Relaxed structures from a DFT study of a Si dangling bond (backed by two C and one O) near the interface of SiO2 on 3C-SiC(001)

They can include metastable forms and reference structures, such as a clean host or a free molecule. Learned potentials proposed many of the starting structures, and made any amorphous part.

A reaction's end (C78H5O74Si115, net moment 1 μB), relaxed in r2SCAN:
272
Lattice="11.1075 0 0 0 11.1075 0 -0.1106 0.0159 25.7535" pbc="T T T"
O 9.472 7.993 0.007
O 4.948 9.202 0.016
Si 0.577 4.377 0.496
Si 7.894 4.888 0.544
Si 3.505 5.71 0.481
Si 5.773 7.928 0.599
Si 8.608 9.245 0.592
Si 2.721 1.568 0.667
Si 10.994 0.105 0.813
Si 6.673 1.004 0.753
Si 9.391 2.44 0.816
Si 5.163 3.361 0.826
Si 10.238 6.853 0.828
Si 1.495 8.865 0.754
Si 4.196 10.296 0.896
C 2.076 5.061 1.56
C 4.607 6.84 1.605
C 6.478 4.298 1.732
C 7.202 8.564 1.667
C 1.271 0.941 1.76
C 8.049 1.683 1.847
C 3.83 2.526 1.824
C 10.648 3.427 1.767
C 8.924 5.936 1.757
C 0.408 7.758 1.807
C 9.71 10.261 1.773
C 5.509 0.046 1.875
C 2.876 9.449 1.865
Si 2.925 3.839 2.797
Si 5.534 5.586 2.761
Si 1.274 6.402 2.776
Si 8.037 7.249 2.795
Si 3.759 8.096 2.812
Si 8.884 0.406 2.898
Si 0.42 2.192 2.861
Si 7.256 3.015 2.895
Si 9.79 4.692 2.87
Si 10.604 8.998 2.886
Si 6.383 9.834 2.855
Si 2.072 10.744 2.919
Si 4.663 1.299 2.952
C 10.217 1.297 3.933
C 4.231 4.721 3.871
C 11.088 5.567 3.91
C 6.771 6.429 3.91
C 2.521 7.237 3.917
C 9.321 8.108 3.923
C 5.071 8.958 3.908
C 3.365 0.452 4.004
C 5.954 2.172 3.984
C 1.678 3.026 3.957
C 8.523 3.859 3.978
C 0.78 9.864 3.964
C 7.633 10.664 3.986
Si 11.051 0.028 5.048
Si 9.37 2.571 5.044
Si 5.077 3.455 5.022
Si 0.819 4.296 5.032
Si 7.642 5.151 5.022
Si 3.381 5.98 5.005
Si 10.209 6.841 5.005
Si 5.925 7.696 5.016
Si 1.657 8.546 5.008
Si 8.49 9.387 5.044
Si 4.225 10.246 5.032
Si 6.792 0.862 5.053
Si 2.517 1.743 5.06
C 1.23 0.879 6.137
C 8.084 1.714 6.125
C 3.804 2.593 6.13
C 10.647 3.435 6.131
C 6.361 4.3 6.112
C 2.1 5.143 6.116
C 8.93 5.996 6.114
C 4.647 6.844 6.108
C 0.377 7.699 6.1
C 7.207 8.539 6.128
C 2.935 9.4 6.112
C 9.776 10.257 6.12
C 5.505 11.108 6.128
Si 8.932 0.429 7.209
Si 4.654 1.294 7.21
Si 0.383 2.153 7.229
Si 7.222 3.005 7.194
Si 2.945 3.865 7.214
Si 9.783 4.715 7.213
Si 5.503 5.572 7.2
Si 1.235 6.425 7.198
Si 8.077 7.271 7.216
Si 3.787 8.124 7.202
Si 10.639 8.982 7.201
Si 6.365 9.828 7.217
Si 2.081 10.692 7.21
C 3.361 0.443 8.304
C 10.206 1.278 8.305
C 5.952 2.146 8.284
C 1.666 3.015 8.316
C 8.501 3.845 8.296
C 4.223 4.722 8.292
C 11.068 5.577 8.304
C 6.784 6.409 8.293
C 2.497 7.288 8.293
C 9.372 8.133 8.301
C 5.07 8.978 8.298
C 0.798 9.838 8.302
C 7.664 10.679 8.298
Si 6.82 0.86 9.368
Si 2.513 1.732 9.402
Si 9.355 2.554 9.388
Si 5.092 3.433 9.36
Si 0.809 4.298 9.401
Si 7.638 5.124 9.375
Si 3.348 6.004 9.368
Si 10.224 6.863 9.402
Si 5.931 7.691 9.374
Si 1.641 8.565 9.399
Si 8.531 9.41 9.402
Si 4.214 10.264 9.384
Si 11.049 11.107 9.411
C 5.532 0.015 10.423
C 8.928 5.983 10.437
C 4.62 6.844 10.447
C 7.247 8.531 10.439
C 1.204 0.872 10.487
C 8.1 1.683 10.495
C 3.825 2.606 10.458
C 10.63 3.412 10.469
C 6.363 4.253 10.473
C 2.077 5.187 10.489
C 0.382 7.739 10.538
C 2.907 9.416 10.489
C 9.797 10.256 10.559
Si 4.699 1.303 11.502
Si 2.963 3.913 11.535
Si 9.758 4.694 11.51
Si 5.479 5.562 11.512
Si 8.089 7.242 11.534
Si 3.767 8.117 11.548
Si 6.388 9.82 11.473
Si 0.371 2.156 11.593
Si 7.241 2.949 11.564
Si 1.218 6.46 11.633
Si 2.06 10.723 11.575
Si 8.945 0.428 11.667
Si 10.643 8.989 11.707
C 3.404 0.483 12.533
C 6.762 6.405 12.548
C 5.096 8.986 12.509
C 1.718 3.022 12.575
C 8.486 3.847 12.616
C 11 5.556 12.601
C 7.627 10.608 12.643
C 5.987 2.09 12.687
C 4.216 4.753 12.671
C 10.203 1.338 12.838
C 2.498 7.299 12.797
C 9.346 8.037 12.754
C 0.807 9.922 12.832
Si 4.245 10.28 13.516
Si 2.684 1.818 13.612
Si 0.838 4.301 13.606
Si 7.489 5.066 13.612
Si 5.95 7.726 13.565
Si 6.635 0.622 13.742
Si 5.091 3.426 13.659
Si 9.466 2.807 13.826
Si 3.562 6.113 13.846
Si 9.957 6.554 13.787
Si 8.343 9.26 13.775
Si 1.863 8.76 13.863
Si 0.21 0.274 13.974
O 3.872 2.621 14.442
O 6.286 4.272 14.438
O 4.829 6.981 14.441
O 3.173 9.536 14.438
O 5.327 11.029 14.425
O 1.563 1.065 14.494
O 10.78 3.548 14.458
O 8.63 5.832 14.473
O 7.068 8.476 14.48
H 9.182 9.746 14.858
O 7.523 0.623 15.084
O 10.839 6.545 15.141
O 8.58 2.773 15.196
O 2.998 5.644 15.292
O 1.167 8.551 15.303
O 10.668 0.062 15.464
Si 7.895 1.7 16.218
Si 0.444 7.476 16.234
H 9.171 4.349 16.553
Si 10.547 0.764 16.933
Si 2.63 5.544 16.863
O 6.545 2.039 17.027
O 0.178 2.202 16.965
O 2.105 4.027 16.975
H 5.936 9.613 16.955
O 8.977 1.049 17.201
O 1.442 6.608 17.151
O 10.483 8.191 17.168
O 8.74 4.248 17.41
H 8.113 4.979 17.441
Si 1.145 3.103 17.879
O 5.888 9.524 17.91
O 5.743 4.251 17.997
O 3.766 5.885 17.963
O -0.035 10.931 18.134
O 6.189 6.869 18.178
Si 6.067 2.723 18.415
O 8.261 8.408 18.377
O 2.089 2.029 18.636
Si 5.232 5.647 18.615
Si 9.769 7.923 18.59
Si 6.683 8.34 18.666
O 0.334 4.119 18.841
O 9.787 6.341 18.927
O 4.744 2.012 19.076
O 7.31 2.699 19.439
Si 10.605 10.502 19.628
Si 3.259 2.171 19.733
Si 10.496 5.102 19.705
O 10.524 8.87 19.683
O 9.108 11.044 19.885
O 5.364 5.539 20.224
O 3.114 3.666 20.311
O 6.451 8.546 20.258
O 9.419 4.131 20.425
O 0.456 0.084 20.73
Si 8.136 3.193 20.736
O 0.313 5.929 20.762
O 2.006 8.228 20.872
O 6.655 11.112 20.871
O 2.863 1.19 20.965
O 4.298 9.712 21.094
Si 8.234 0.288 21.189
Si 5.902 9.709 21.247
O 2.834 5.906 21.443
Si 1.479 6.782 21.447
O 8.52 1.843 21.555
O 7.149 4.074 21.64
Si 5.87 5.031 21.679
Si 1.597 0.55 21.778
Si 3.159 4.372 21.758
Si 3.003 9.109 21.843
O 4.646 4.22 22.357
O 8.699 10.386 22.397
O 2.163 10.329 22.488
O 6.263 6.274 22.597
O 2.087 3.821 22.808
O 6.316 9.456 22.803
O 1.003 1.532 22.946
O 1.101 7.026 23.018
O 3.464 8.148 23.066
O 8.199 7.792 23.323
Si 7.853 9.381 23.356
Si 1.454 2.805 23.867
Si 7.096 6.73 23.881
Si 2.374 7.358 23.966
O 2.949 6.065 24.704
O 0.384 3.575 24.814
O 7.699 5.572 24.815
O 6.058 7.356 24.926
O 8.067 9.862 24.887
O 2.482 2.414 25.042
O 2.018 8.239 25.223
H 7.06 0.246 25.409
O 3.332 0.288 25.748
O 10.06 1.269 25.736
O 5.77 2.223 25.715
O 8.515 3.563 25.702
O 4.35 4.514 25.717
O 10.89 5.77 25.691
O 0.532 10.069 25.747

A reaction's end (C78H5O74Si115, net moment 1 μB), relaxed in r2SCAN:
272
Lattice="11.1075 0 0 0 11.1075 0 -0.1106 0.0159 25.7535" pbc="T T T"
O 9.463 7.979 0.016
O 4.935 9.183 0.02
Si 0.57 4.369 0.496
Si 3.511 5.703 0.475
Si 7.899 4.879 0.555
Si 5.776 7.921 0.607
Si 8.616 9.244 0.601
Si 2.712 1.549 0.666
Si 10.991 0.093 0.817
Si 6.66 0.984 0.753
Si 9.385 2.426 0.815
Si 5.159 3.345 0.826
Si 10.231 6.841 0.837
Si 1.48 8.851 0.769
Si 4.188 10.28 0.901
C 2.073 5.055 1.551
C 4.611 6.827 1.605
C 6.474 4.284 1.73
C 7.203 8.561 1.67
C 1.267 0.926 1.762
C 8.043 1.664 1.843
C 3.823 2.511 1.82
C 10.643 3.415 1.765
C 8.922 5.923 1.768
C 0.396 7.747 1.818
C 9.713 10.25 1.782
C 5.498 0.032 1.88
C 2.868 9.433 1.868
Si 2.92 3.828 2.791
Si 5.531 5.572 2.761
Si 1.269 6.389 2.777
Si 8.033 7.239 2.798
Si 3.756 8.081 2.813
Si 8.88 0.394 2.9
Si 0.414 2.179 2.86
Si 7.25 2.999 2.893
Si 9.787 4.678 2.874
Si 10.597 8.986 2.896
Si 6.378 9.824 2.859
Si 2.066 10.73 2.922
Si 4.654 1.285 2.952
C 10.212 1.285 3.933
C 4.226 4.708 3.867
C 11.085 5.552 3.91
C 6.766 6.417 3.909
C 2.517 7.222 3.915
C 9.314 8.096 3.927
C 5.066 8.944 3.907
C 3.358 0.438 4.005
C 5.947 2.158 3.98
C 1.673 3.014 3.954
C 8.518 3.843 3.976
C 0.776 9.851 3.968
C 7.627 10.652 3.988
Si 11.045 0.015 5.048
Si 9.364 2.557 5.043
Si 5.071 3.441 5.018
Si 0.814 4.282 5.031
Si 7.637 5.137 5.019
Si 3.377 5.965 5.003
Si 10.204 6.826 5.005
Si 5.919 7.682 5.016
Si 1.653 8.53 5.008
Si 8.482 9.373 5.046
Si 4.219 10.231 5.031
Si 6.785 0.849 5.052
Si 2.51 1.729 5.058
C 1.224 0.865 6.134
C 8.077 1.7 6.121
C 3.799 2.579 6.126
C 10.641 3.421 6.129
C 6.354 4.287 6.106
C 2.095 5.128 6.113
C 8.923 5.981 6.112
C 4.641 6.829 6.105
C 0.373 7.683 6.097
C 7.2 8.524 6.128
C 2.93 9.384 6.11
C 9.771 10.242 6.117
C 5.498 11.093 6.126
Si 8.923 0.413 7.203
Si 4.648 1.279 7.207
Si 0.376 2.138 7.225
Si 7.214 2.992 7.187
Si 2.94 3.851 7.211
Si 9.775 4.701 7.212
Si 5.496 5.557 7.196
Si 1.231 6.409 7.195
Si 8.069 7.255 7.216
Si 3.781 8.108 7.2
Si 10.634 8.964 7.196
Si 6.357 9.812 7.216
Si 2.075 10.676 7.207
C 3.355 0.425 8.3
C 10.197 1.261 8.296
C 5.945 2.134 8.275
C 1.66 2.998 8.309
C 8.488 3.832 8.289
C 4.219 4.707 8.287
C 11.063 5.562 8.299
C 6.774 6.394 8.291
C 2.493 7.271 8.29
C 9.368 8.117 8.298
C 5.062 8.961 8.297
C 0.792 9.818 8.294
C 7.657 10.664 8.291
Si 6.812 0.849 9.358
Si 2.508 1.715 9.394
Si 9.339 2.536 9.374
Si 5.088 3.419 9.356
Si 0.803 4.28 9.393
Si 7.623 5.108 9.374
Si 3.345 5.988 9.364
Si 10.222 6.847 9.399
Si 5.921 7.675 9.377
Si 1.636 8.547 9.397
Si 8.524 9.396 9.395
Si 4.206 10.245 9.384
Si 11.039 11.085 9.397
C 3.823 2.589 10.449
C 8.922 5.967 10.423
C 7.241 8.518 10.43
C 5.526 11.112 10.41
C 1.196 0.844 10.464
C 8.089 1.669 10.487
C 10.614 3.391 10.45
C 6.348 4.24 10.476
C 2.076 5.165 10.477
C 4.609 6.825 10.453
C 0.382 7.723 10.54
C 2.898 9.394 10.492
C 9.789 10.242 10.548
Si 4.695 1.286 11.493
Si 2.967 3.895 11.528
Si 9.732 4.671 11.491
Si 5.459 5.545 11.537
Si 8.086 7.225 11.52
Si 6.383 9.815 11.459
Si 0.35 2.115 11.552
Si 7.228 2.933 11.561
Si 1.222 6.431 11.62
Si 3.764 8.1 11.561
Si 2.053 10.709 11.569
Si 8.932 0.414 11.658
Si 10.638 8.982 11.707
C 3.401 0.465 12.522
C 1.697 2.975 12.515
C 6.773 6.39 12.527
C 5.095 8.989 12.486
C 8.471 3.831 12.614
C 10.99 5.515 12.571
C 7.619 10.598 12.638
C 5.976 2.069 12.684
C 4.198 4.735 12.702
C 9.335 8.027 12.734
C 10.178 1.328 12.828
C 2.509 7.247 12.83
C 0.797 9.944 12.825
H 0.604 7.592 13.331
Si 0.764 4.21 13.472
Si 5.96 7.72 13.517
Si 4.234 10.257 13.511
Si 2.673 1.795 13.585
Si 7.492 5.067 13.613
Si 6.62 0.606 13.736
Si 5.087 3.411 13.652
Si 9.438 2.799 13.835
Si 9.987 6.559 13.79
Si 8.339 9.244 13.758
Si 1.805 8.748 13.883
Si 0.196 0.279 13.955
Si 3.495 6.04 14.037
O 4.828 6.979 14.32
O 3.85 2.605 14.431
O 10.791 3.507 14.426
O 6.291 4.252 14.426
O 1.914 4.914 14.405
O 8.649 5.831 14.445
O 3.151 9.514 14.417
O 5.319 11.008 14.423
O 1.549 1.069 14.483
O 7.063 8.466 14.457
H 9.177 9.739 14.84
O 7.506 0.65 15.084
O 8.598 2.816 15.243
O 10.833 6.559 15.175
H 2.021 4.454 15.278
O 10.65 0.081 15.45
O 1.174 8.608 15.38
O 3.44 5.957 15.733
Si 7.903 1.714 16.213
Si 0.407 7.522 16.262
Si 10.568 0.781 16.917
O 0.245 2.202 16.937
O 2.055 4.186 16.918
H 5.871 9.606 17.002
O 6.595 2.127 17.054
Si 2.663 5.715 17.101
O 10.379 8.21 17.142
O 9.004 1.1 17.206
O 1.399 6.713 17.254
Si 1.181 3.15 17.83
O 5.622 4.303 17.982
O 5.934 9.602 17.96
O -0.025 10.938 18.116
O 5.99 6.947 18.242
Si 6.076 2.814 18.427
O 3.597 5.867 18.404
O 2.215 2.146 18.55
O 8.204 8.302 18.457
Si 9.735 7.884 18.582
Si 5.176 5.657 18.742
Si 6.625 8.358 18.723
O 0.325 4.091 18.826
O 9.824 6.29 18.886
O 4.816 2.039 19.138
O 7.362 2.902 19.406
O 10.53 8.837 19.649
Si 10.595 10.471 19.593
Si 3.305 2.205 19.735
Si 10.562 5.118 19.721
O 9.081 10.976 19.837
O 5.51 5.451 20.302
O 6.423 8.587 20.316
O 3.159 3.668 20.383
O 9.476 4.183 20.474
O 0.413 0.078 20.709
O 0.428 5.945 20.714
Si 8.194 3.231 20.757
O 6.671 0.05 20.897
O 2.819 1.179 20.893
O 2.081 8.244 20.871
Si 8.265 0.28 21.161
O 4.307 9.804 21.159
Si 5.908 9.767 21.297
Si 1.574 6.794 21.441
O 8.607 1.834 21.463
O 2.934 5.922 21.499
Si 1.561 0.569 21.74
O 7.227 4.005 21.774
Si 3.22 4.379 21.824
Si 5.951 4.972 21.776
Si 3.014 9.162 21.872
O 4.699 4.188 22.435
O 8.732 10.401 22.386
O 2.122 10.363 22.48
O 6.321 6.256 22.636
O 2.117 3.852 22.849
O 6.344 9.511 22.846
O 0.982 1.578 22.891
O 1.143 7.027 22.998
O 3.468 8.218 23.108
O 8.226 7.821 23.326
Si 7.89 9.412 23.366
Si 1.445 2.81 23.861
Si 7.146 6.749 23.908
Si 2.394 7.368 23.973
O 3.012 6.083 24.687
O 0.374 3.575 24.809
O 7.747 5.59 24.837
O 6.092 7.368 24.936
O 8.127 9.892 24.894
O 2.456 2.378 25.034
O 1.97 8.188 25.245
H 7.017 0.208 25.409
O 3.328 0.271 25.749
O 10.059 1.257 25.736
O 5.765 2.207 25.714
O 8.506 3.548 25.703
O 4.339 4.491 25.716
O 10.883 5.763 25.694
O 0.529 10.057 25.75

A reaction's end (C78H5O74Si115, net moment 1 μB), relaxed in HSE06:
272
Lattice="11.1075 0 0 0 11.1075 0 -0.1106 0.0159 25.7535" pbc="T T T"
O 3.446 0.266 0.023
O 10.172 1.255 0.012
O 9.471 7.994 0.033
O 4.946 9.195 0.044
O 0.64 10.058 0.023
Si 0.579 4.378 0.51
Si 3.509 5.71 0.508
Si 7.894 4.885 0.564
Si 5.776 7.925 0.62
Si 8.606 9.245 0.61
Si 2.719 1.557 0.69
Si 10.991 0.106 0.841
Si 6.674 1.003 0.777
Si 9.391 2.441 0.839
Si 5.162 3.356 0.848
Si 1.487 8.866 0.775
Si 10.236 6.852 0.85
Si 4.197 10.291 0.922
C 2.074 5.062 1.577
C 4.611 6.837 1.626
C 6.478 4.297 1.748
C 7.203 8.563 1.686
C 1.272 0.938 1.782
C 3.828 2.522 1.842
C 10.652 3.428 1.782
C 8.921 5.934 1.775
C 0.405 7.758 1.827
C 9.706 10.26 1.792
C 5.51 0.045 1.896
C 8.049 1.685 1.868
C 2.873 9.443 1.883
Si 2.924 3.839 2.809
Si 5.534 5.584 2.776
Si 1.274 6.4 2.789
Si 8.036 7.248 2.809
Si 3.76 8.092 2.827
Si 8.883 0.407 2.914
Si 0.42 2.192 2.875
Si 7.255 3.016 2.91
Si 9.79 4.692 2.882
Si 10.6 8.998 2.901
Si 6.384 9.832 2.871
Si 2.071 10.742 2.934
Si 4.661 1.297 2.968
C 10.216 1.297 3.942
C 4.231 4.72 3.88
C 11.088 5.566 3.92
C 6.771 6.428 3.922
C 2.52 7.235 3.927
C 9.318 8.107 3.934
C 5.07 8.956 3.918
C 3.363 0.451 4.016
C 5.953 2.173 3.994
C 1.677 3.027 3.968
C 8.524 3.86 3.988
C 0.778 9.863 3.975
C 7.631 10.664 3.999
Si 5.076 3.455 5.028
Si 0.817 4.297 5.039
Si 7.642 5.152 5.029
Si 3.381 5.979 5.012
Si 10.208 6.84 5.011
Si 5.924 7.695 5.023
Si 1.656 8.544 5.014
Si 4.224 10.245 5.038
Si 11.05 0.029 5.055
Si 6.791 0.862 5.06
Si 2.515 1.743 5.067
Si 9.369 2.572 5.05
Si 8.488 9.386 5.052
C 1.229 0.88 6.14
C 8.083 1.714 6.128
C 3.804 2.594 6.133
C 10.646 3.436 6.135
C 6.36 4.301 6.114
C 2.099 5.143 6.12
C 8.929 5.997 6.118
C 4.645 6.844 6.111
C 0.376 7.699 6.103
C 7.206 8.539 6.132
C 2.934 9.399 6.115
C 9.776 10.257 6.123
C 5.503 11.108 6.132
Si 8.931 0.429 7.208
Si 4.653 1.294 7.21
Si 0.382 2.154 7.229
Si 7.221 3.006 7.192
Si 2.943 3.866 7.214
Si 9.782 4.716 7.213
Si 5.502 5.573 7.199
Si 1.233 6.425 7.197
Si 8.076 7.272 7.216
Si 3.786 8.124 7.201
Si 10.639 8.982 7.199
Si 6.364 9.829 7.216
Si 2.08 10.692 7.209
C 3.359 0.444 8.3
C 10.205 1.279 8.3
C 5.951 2.147 8.278
C 1.665 3.016 8.312
C 8.499 3.846 8.291
C 4.222 4.723 8.287
C 11.066 5.579 8.3
C 6.783 6.41 8.289
C 2.495 7.289 8.288
C 9.371 8.135 8.297
C 5.068 8.979 8.293
C 0.796 9.84 8.297
C 7.664 10.679 8.293
Si 6.819 0.862 9.359
Si 2.511 1.732 9.395
Si 9.353 2.555 9.379
Si 5.092 3.434 9.351
Si 0.807 4.3 9.394
Si 7.636 5.125 9.367
Si 3.346 6.006 9.359
Si 10.224 6.865 9.395
Si 5.929 7.693 9.366
Si 1.639 8.566 9.39
Si 8.531 9.413 9.394
Si 4.211 10.264 9.377
Si 11.047 11.108 9.402
C 5.53 0.016 10.409
C 3.823 2.608 10.445
C 8.927 5.986 10.423
C 4.618 6.846 10.434
C 7.246 8.533 10.427
C 1.202 0.873 10.475
C 8.1 1.683 10.482
C 10.629 3.413 10.457
C 6.362 4.254 10.461
C 2.075 5.191 10.477
C 0.381 7.743 10.527
C 2.905 9.417 10.478
C 9.796 10.258 10.548
Si 4.698 1.305 11.483
Si 7.24 2.949 11.546
Si 2.962 3.916 11.517
Si 9.755 4.696 11.493
Si 5.477 5.564 11.495
Si 8.088 7.245 11.518
Si 3.764 8.118 11.534
Si 6.386 9.824 11.456
Si 0.368 2.156 11.579
Si 1.219 6.464 11.617
Si 2.056 10.724 11.561
Si 8.945 0.432 11.653
Si 10.642 8.992 11.693
C 3.403 0.485 12.511
C 6.762 6.407 12.526
C 5.095 8.988 12.488
C 1.717 3.024 12.552
C 8.486 3.847 12.595
C 4.214 4.756 12.648
C 10.997 5.562 12.579
C 7.624 10.612 12.624
C 5.984 2.09 12.664
C 9.344 8.041 12.734
C 10.202 1.341 12.821
C 2.497 7.301 12.781
C 0.805 9.926 12.815
Si 5.95 7.728 13.54
Si 4.243 10.281 13.493
Si 2.684 1.821 13.586
Si 5.089 3.428 13.629
Si 0.838 4.306 13.574
Si 7.487 5.067 13.584
Si 6.628 0.626 13.719
Si 8.338 9.265 13.75
Si 9.469 2.813 13.806
Si 3.563 6.113 13.826
Si 9.953 6.558 13.765
Si 1.863 8.764 13.843
Si 0.212 0.279 13.957
O 3.873 2.623 14.41
O 10.786 3.552 14.427
O 6.285 4.273 14.403
O 8.628 5.832 14.444
O 4.828 6.984 14.411
O 3.172 9.538 14.413
O 5.326 11.03 14.398
O 1.565 1.068 14.465
O 7.068 8.477 14.452
H 9.175 9.764 14.831
O 7.51 0.647 15.061
O 10.831 6.561 15.117
O 8.588 2.784 15.177
O 3.018 5.634 15.273
O 1.164 8.556 15.28
O 10.677 0.072 15.449
Si 7.897 1.715 16.195
Si 0.448 7.479 16.212
H 9.082 4.442 16.486
Si 2.646 5.549 16.843
Si 10.554 0.775 16.918
H 5.951 9.572 16.935
O 6.56 2.06 17.021
O 0.201 2.201 16.96
O 2.111 4.04 16.966
O 1.462 6.618 17.112
O 8.985 1.067 17.171
O 10.493 8.172 17.167
O 8.699 4.344 17.362
H 8.075 5.069 17.43
Si 1.161 3.111 17.87
O 3.774 5.889 17.95
O 5.916 9.512 17.89
O 5.737 4.252 18.02
O -0.052 10.945 18.128
O 6.192 6.867 18.184
Si 6.079 2.725 18.415
O 8.274 8.381 18.388
O 2.115 2.051 18.626
Si 5.231 5.652 18.623
Si 9.789 7.918 18.595
Si 6.696 8.334 18.666
O 0.344 4.118 18.833
O 9.824 6.347 18.958
O 4.761 2.006 19.074
O 7.325 2.699 19.433
Si 10.601 10.515 19.623
Si 3.277 2.167 19.731
Si 10.521 5.094 19.717
O 10.536 8.886 19.672
O 9.105 11.043 19.905
O 5.364 5.559 20.233
O 3.141 3.65 20.337
O 6.453 8.556 20.251
O 9.444 4.113 20.418
O 0.454 0.103 20.718
Si 8.149 3.194 20.73
O 0.343 5.894 20.784
O 2.867 1.176 20.947
O 2.016 8.202 20.891
O 6.656 11.107 20.893
O 4.302 9.695 21.114
Si 8.232 0.289 21.207
Si 5.905 9.703 21.257
O 2.856 5.889 21.472
Si 1.5 6.757 21.47
O 8.509 1.846 21.561
O 7.173 4.101 21.614
Si 5.889 5.045 21.679
Si 1.598 0.556 21.765
Si 3.191 4.358 21.78
Si 2.999 9.103 21.853
O 4.683 4.215 22.361
O 8.695 10.393 22.42
O 2.151 10.329 22.469
O 6.281 6.273 22.615
O 2.133 3.808 22.839
O 6.327 9.442 22.807
O 1.017 1.542 22.935
O 1.112 7.001 23.035
O 3.448 8.162 23.091
O 8.207 7.792 23.348
Si 7.856 9.38 23.373
Si 1.464 2.799 23.879
Si 7.104 6.73 23.903
Si 2.371 7.359 23.989
O 2.974 6.087 24.736
O 0.403 3.585 24.824
O 7.695 5.568 24.838
O 6.073 7.361 24.949
O 8.061 9.86 24.906
O 2.468 2.387 25.063
O 1.978 8.233 25.235
H 7.069 0.239 25.439
O 5.771 2.219 25.739
O 8.515 3.561 25.726
O 4.341 4.507 25.745
O 10.886 5.768 25.716
